First-principles data

* InAl2N3 in P-3m1: HSE06+BSE n_BSE(589 nm) 2.511
* Cs3NbO4 in Imm2: HSE06+BSE n_BSE(589 nm) 1.867